At the harmonic transition-state theory on RPBE//rev-vdW-DF2 level, Si2Cl6(ads) → 2 SiCl3(ads) on CoSi2(111) (Si-terminated) with a preadsorbed Co coverage of 5.4 nm⁻² (1.12 nm² cell) (remark: the path may rise further; only an estimate, as no saddle converged; may be too fast, as any rise to the separated fragments isn't counted) shows a log10 of the reactive sticking coefficient at 300 °C of -9.5.
According to r²SCAN ΔSCF on HSE06 geometries, an O atom (bonded to 2 Si at 1.62 to 1.64 Å with an angle of 157°; 1.6 Å from the defect's centre; 0.1 Å into the Si from the Si/SiO2 interface at the channel's upper face) at a Si dangling bond (backed by two Si and one O) (charge 0; spin moment 1 μB; 0.6 Å into the Si from the Si/SiO2 interface at the channel's upper face) in a stack of Al2O3/SiO2 (IL)/Si(001) (remark: atoms' shifts narrowly missed their lab check; one small model of the interface; the mean of any spin-split line; includes this model's interface dipole) has an O 1s CLS vs. the average BE in the interior of the defect-free a-SiO2 layer atop the channel of -1.41 eV.